formula	system	functional	remark	log10(k<sub>1</sub>/s⁻¹), forward step, T = 200 °C	log10(k<sub>1</sub>/s⁻¹), forward step, T = 300 °C	log10(k<sub>1</sub>/s⁻¹), forward step, T = 400 °C	log10(k<sub>rev</sub>/s⁻¹) at 300 °C, per site at unit coverages
HCOOH* dissociation into HCO* and OH* on F-precovered Mo(110) (10.7 F/nm²)	lateral cell area: 1.12 nm²	harmonic transition-state theory on rev-vdW-DF2	this method missed its lab check on clean surfaces' barriers; the layer rearranges into a higher form than its reference, and a lower one may exist; the layer has a lower arrangement that the search missed; the barrier may be too high, as the path starts above the reactants' lowest state	7.9	8.8	9.4	-5.2
the reaction Ru(CH2CHCH2)(cod)* → Ru(CH2CHCH2)* + cod* on Ru(0001)	cod: 1,5-cyclooctadiene	harmonic transition-state theory on rev-vdW-DF2	this method missed its lab check on barriers; only an estimate, as no saddle converged	-3.9	-0.5	1.9	-3.7